[VASP (PBE, full mesh)] Se in 7 µm thick Si doped to 3 × 10¹⁵ cm⁻³: VBM-referenced energy of the first level = 0.382 eV, E_CBM − E(last level) = 0.433 eV, log10 dark current = -16.9 A/cm²